Simulation summary

clean c-TaN(100), distorted, pentakis(dimethylamido)tantalum adsorbed on a full inhibitor layer of aniline (bound by aniline → C6H6N* + ½ H2; 3.9 per nm²), less one molecule per cell,, cell footprint 1.54 nm² | rev-vdW-DF2//r2SCAN+rVV10 (remark: not checked against measurements; its electronic state is in doubt; the ideal slab's distortion is peculiar to this cell) | molecular ΔE_ads (negative for binding): -0.86 eV
clean (0001) facet of Ru, tris(acetylacetonato)ruthenium adsorbed on a full inhibitor layer of butanethiol (bound by BuSH → C4H9S* + ½ H2; 5.7 per nm²), less one molecule per cell,, cell footprint 1.57 nm² | rev-vdW-DF2//r2SCAN+rVV10 (remark: not checked against measurements) | molecular ΔE_ads (negative for binding): -0.81 eV
amorphous SiO2 with 4.1 OH per nm², bis(ethylcyclopentadienyl)ruthenium adsorbed on a full inhibitor layer of phenol (bound by phenol + OH* → C6H5O* + H2O; 4.1 per nm²), 1.45 nm² cell | r2SCAN+rVV10 (remark: not checked against measurements; one patch of a glass that a learned potential made; the slab has a lower form) | molecular ΔE_ads (negative for binding): -0.91 eV
clean TiN(100), (1,3-cyclohexadiene)(p-cymene)ruthenium adsorbed on a full inhibitor layer of aniline (bound by aniline → C6H6N* + ½ H2; 4.5 per nm²), cell footprint 1.78 nm² | rev-vdW-DF2//r2SCAN+rVV10 (remark: not checked against measurements) | molecular ΔE_ads (negative for binding): -0.55 eV
clean (110) facet of W, tetrakis(dimethylamido)hafnium adsorbed on a full inhibitor layer of pentanenitrile (bound by BuCN → C5H8N* + ½ H2; 2.7 per nm²), cell footprint 1.48 nm² | optB88-vdW//r2SCAN+rVV10 (remark: not checked against measurements) | molecular ΔE_ads (negative for binding): -1.08 eV
clean (111) facet of Cu, Si(NCO)4 adsorbed, cell footprint 0.88 nm² | rev-vdW-DF2//r2SCAN+rVV10 (remark: this method missed its lab check on desorption) | molecular ΔE_ads (negative for binding): -0.54 eV
a-HfO2 with 6.7 F/nm², tricarbonyl(trimethylenemethane)ruthenium adsorbed, cell footprint 1.19 nm² | rev-vdW-DF2//r2SCAN+rVV10 (remark: not checked against measurements; one patch of a glass that a learned potential made; the slab has a lower form) | molecular ΔE_ads (negative for binding): -0.80 eV
amorphous Si3N4 with 4.3 F and 4.3 NH per nm², tetrakis(tert-butoxo)hafnium adsorbed, 1.16 nm² cell | optB88-vdW//r2SCAN+rVV10 (remark: not checked against measurements; crowded by its periodic images; one patch of a glass that a learned potential made; the slab has a lower form) | molecular ΔE_ads (negative for binding): -1.61 eV